First-principles data

At the HSE06 level, V_O with added F near the a-La$_{2}$O$_{3}$/a-SiO$_{2}$ interface (a-SiO$_{2}$ side of interface 1, d = 0.3 Å) (remark: one site in one model; a metastable level; the glass itself may hold the carrier; this method missed its lab check) shows a (+1/0) charge transition level above the VBM of amorphous La$_{2}$O$_{3}$ of 4.56 eV.